Simulation summary

1. trigonal ordered Cd<sub>0.75</sub>Hg<sub>0.25</sub>Te (P3m1, No. 156), (11-20) facet, d<sub>slab</sub> = 4.6 Å: HISS calculated E<sub>gap</sub> 3.06 eV; vs experimental value: Cd0.75Hg0.25Te (alloy, F-43m): optical gap 1.15 eV (film, electrodeposited as x = 0.72, annealed at 300 C with Hg loss, optical absorption)
2. MgY3Sc3Se8 (R-3m), neutral Y vacancy, 30-atom cell: r2SCAN average outward relaxation of the first-neighbor shell around the defect 0.004 Å, largest host-atom relaxation distance 0.081 Å